{"formula": "monoclinic Pt₃NiGe₂Si₂", "sg": "Pm, No. 6", "case": "ε_biax = -2.4% in the (001) plane", "xc": "PET-OMat-S (machine-learned potential)", "E_strain [meV per atom]": 12.90, "average in-plane stress (σxx + σyy)/2 (tensile > 0) [GPa]": -5.651}
{"formula": "rhombohedral LaYAl₂O₆", "sg": "R32, No. 155", "case": "+1.2% axial strain in the [112̄0] direction", "xc": "PET-MAD-S 1.6+D3(BJ) (machine-learned potential)", "remark": "doubtful: the cells may differ in a second way, such as a distortion that only some of them made, so their differences needn't come from the stated change", "E_strain [meV per atom]": -0.669}
{"formula": "trigonal CdZnO₂", "sg": "P3m1, No. 156", "case": "ε_biax = -2% in the (0001) plane", "xc": "DFT-PBEsol", "E_strain [meV per atom]": 5.162, "average in-plane stress (σxx + σyy)/2 (tensile > 0) [GPa]": -2.952}
{"formula": "monoclinic GST", "sg": "Cm, No. 8", "case": "+3% axial strain along [001] at fixed cross-section", "xc": "DFT-r2SCAN", "E_strain [meV per atom]": 4.659, "applied uniaxial stress (σ > 0 for tension) [GPa]": 1.472}
{"formula": "tetragonal ReMoO₆", "sg": "P4/mmm, No. 123", "case": "ε_biax = +0.8% in the (001) plane", "xc": "DFT-PBEsol", "remark": "doubtful", "E_strain [meV per atom]": 3.179}
{"formula": "monoclinic Sc₂TaNbO₈", "sg": "P2, No. 3", "case": "-1.5% axial strain in the [001] direction", "xc": "DFT-PBEsol", "E_strain [meV per atom]": 1.841, "applied uniaxial stress (σ > 0 for tension) [GPa]": -3.143}
{"formula": "hexagonal LaNi₂Si₃", "sg": "P6/mmm, No. 191", "case": "ε_biax = +1.6% in the (0001) plane", "xc": "PET-OMAD-S (machine-learned potential)", "E_strain [meV per atom]": 5.435, "average in-plane stress (σxx + σyy)/2 (tensile > 0) [GPa]": 3.574}
{"formula": "monoclinic Zn₁₀SSe₈Te", "sg": "Cm, No. 8", "case": "under biaxial strain of -3% in the (001) plane, other dimensions fixed", "xc": "DFT-PBEsol", "E_strain [meV per atom]": 21.31, "average in-plane stress (σxx + σyy)/2 (tensile > 0) [GPa]": -5.013}